r2SCAN on r2SCAN+rVV10 geometries run on Al₂O₃ (amorphous, 7.2 surface OH per nm²), I atom (bonded to Si; accepting an H bond from O) of intact adsorbed SiH2I2, adsorbed at a surface density of 0.90 × 10¹⁴ per cm² (remark: one small patch, and a learned potential made the glass; the surface is metastable, as it has a lower form; partly dissociated, with a bond stretched by over 18%; a bond of the surface opens) finished: Bader charge of I (ground state) = -0.55 e, Bader charge of I (with the core hole, counting its charge) = 0.12 e, adsorbate's gain of Bader electrons with the core hole (which overstates the charge transfer) = 0.13